Simulation summary

When the reaction Ru(EtCp)(NC4H4) → Ru(NC4H4)* + EtCp* (Ru(EtCp)(NC4H4) = (ethylcyclopentadienyl)(pyrrolyl)ruthenium) on bare TiN(100) (1.16 nm² cell) is calculated with optB88-vdW//r²SCAN+rVV10 (remark: r2SCAN+rVV10 missed its lab check on barriers; crowded by its periodic images), the transition-state energy (relative to the separated reactants) is -0.10 eV and the largest barrier from a minimum on the path itself is 2.50 eV.